DFT results

formula	space group	system	theory	remark	result
Ca2Pb3Sb3	P-4m2, no. 115	-	DFT (PBE)	-	N(E) within ~0.4 eV of EF 0.566 states/eV per atom
YSc5N6	C2/m, no. 12	-	DFT (PBEsol)	-	theoretical highest occupied to lowest unoccupied eigenvalue gap 0.000 eV
perovskite lanthanum lutetium oxide	-	Cl-for-O substitution (4-fold site), Cl doping level: 8.33%	DFT (PBEsol)	doubtful	net spin magnetisation per cell 0.303 μB; largest local spin magnetic moment μ_spin 0.052 μB
SrCo2P2(101) slab	I4/mmm, no. 139	10.6 Å thick	DFT (PBEsol)	-	work function Φ 4.44 eV